First-principles data

| Crystal | Space group | Case | Method | Remark | Result |
|---|---|---|---|---|---|
| YGa₂ | P6/mmm | element: Ga | r2SCAN, harmonic | - | frequency of the lowest-lying optic mode at the Brillouin-zone centre (r²SCAN, imaginary taken as negative) 44 cm^-1; highest optical phonon frequency at the Gamma point calculated with r2SCAN without LO/TO splitting 275 cm^-1; r2SCAN frequency of the softest cell-doubling mode (imaginary shown as negative) 53 cm^-1; r2SCAN imaginary soft-mode frequency (most negative value, 0 if none) 0 cm^-1; maximum phonon frequency (r2SCAN) 282 cm^-1; mode-averaged phonon frequency ω_avg from the r2SCAN meta-GGA 148 cm^-1 |
| indium | I4/mmm | - | isotropic Eliashberg theory in r2SCAN | - | isotropic Eliashberg Tc (r2SCAN, SOC-corrected where applicable) 4.2 K |
| AgSb₄Te₇ | P-3m1 | - | HSE06+D3 | - | volume per atom 29 A^3/atom |
| PbZrO₄ | P2/c | - | DFT (r2SCAN) | - | magnetization M 0.0 μ_B/atom |
| scandium chromite | R3c | - | r2SCAN+U | - | magnetization M 0.0 μ_B/atom |
| Ho₂InTe | Cmcm | - | r2SCAN+rVV10 | 4f moments left out | magnetization M 0.0 μ_B/atom |
| Ho₄Cd | I4/mmm | - | r2SCAN, from the optical spectrum | - | free-carrier plasma energy 3.42 eV |
| orthorhombic Gd₂TiO₅ | - | - | r2SCAN with independent particles and HSE06's gap, where absorption reaches 1 per μm | by direct transitions alone, 0.13 eV above the indirect gap | absorption onset (α = 1 μm⁻¹) 5.28 eV |
| SrP8 | P-1 | - | DFT (r2SCAN) | - | volume per atom 21 A^3/atom |
| Tb3ReB7 | Cmcm | - | DFT (r2SCAN) | - | line resistivity at 8 nm linewidth and 300 K (square cross-section, r2SCAN) 148.8 μΩ·cm |
| CsTaN₂ | I-42d | - | hybrid DFT (HSE06) | - | magnetization M 0.0 μ_B/atom |
| Cd(H2PO2)2 | C2/c | - | r2SCAN+D4 | without LO-TO splitting | highest Γ-point phonon frequency 2452 cm^-1 |